First-principles data

Compound & Symmetry & Case & Method & Remark & Result \\
\hline
AgBaTeF & P4/nmm, tetragonal & vanadium dopant on a silver site, at the defect's most favorable μ limit & r2SCAN+rVV10 with HSE06 band edges & - & formation energy at the VBM for charge state +2 0.06 eV; formation energy at the VBM for charge state +1 0.17 eV; formation energy at the VBM for charge state 0 1.57 eV; formation energy at the VBM for charge state -1 3.62 eV; formation energy at the VBM for charge state -2 6.37 eV; formation energy at the VBM for charge state -3 9.31 eV \\
Na2Li(NH2)3 & P42/m & interstitial Na, in equilibrium with the phases into which the crystal would decompose & r2SCAN with HSE06 band edges & - & formation energy at the VBM for charge state +1 -2.34 eV; formation energy at the VBM for charge state 0 1.63 eV \\
C10H6N2O4 & P-1, triclinic & vacant carbon site, 2i site at (0.06, 0.34, 0.18), in equilibrium with the host's decomposition products & r2SCAN+rVV10 with HSE06 band edges & - & formation energy at the VBM for charge state 0 0.09 eV \\
AlZn2AgSe4 & I-42m, tetragonal & vacant silver site, at the defect's most favorable μ limit & r2SCAN with HSE06 band edges & further charges may be stable & formation energy at the VBM for charge state +1 1.00 eV; formation energy at the VBM for charge state 0 0.93 eV; formation energy at the VBM for charge state -1 1.21 eV \\
GaZn2PN4 & I-4, tetragonal & gallium on the zinc site, 2a position, fractional coordinates 0, 0, 0, equilibrated with the crystal's decomposition phases & r2SCAN with HSE06 band edges & - & formation energy at the VBM for charge state +1 -1.94 eV; formation energy at the VBM for charge state 0 1.90 eV \\
Hg2AsO4F & C2/c, monoclinic & vacant arsenic site, μi fixed by the host's decomposition phases & r2SCAN with HSE06 band edges & further charges may be stable & formation energy at the VBM for charge state -3 11.34 eV \\
AgCdAlTe3 & Cm & Ag vacancy, in the growth that favours it most & r2SCAN+rVV10 with HSE06 band edges & - & formation energy at the VBM for charge state +1 1.22 eV; formation energy at the VBM for charge state 0 0.51 eV; formation energy at the VBM for charge state -1 0.59 eV \\
AlIn3Sb4 & P-43m, cubic & antimony on the indium site, at the defect's most favorable μ limit & r2SCAN+rVV10 with HSE06 band edges & further charges may be stable & formation energy at the VBM for charge state +2 0.57 eV; formation energy at the VBM for charge state +1 0.87 eV; formation energy at the VBM for charge state 0 1.52 eV \\